Simulation summary

ordered W₀.₂₅Mo₀.₇₅Te₂ [Pm, no. 6], (001) biaxial strain, ε = -2% by PBE+D3(BJ) => largest W–ligand distance in the first coordination shell 2.811 Å, out-of-plane strain normal to (001) 3.156 %
ordered GaSe₀.₅S₀.₅ [P3̄m1, no. 164] by HSE06@PBE => theoretical bandgap energy 1.99 eV
monoclinic TiO by TPSS => electronic density of states near the Fermi level (within about 0.2 eV) 0.357 states/eV per atom
ordered VSn₀.₅Ge₀.₅ [Pmmm, no. 47] by PBEsol => theoretical bandgap energy 0.00 eV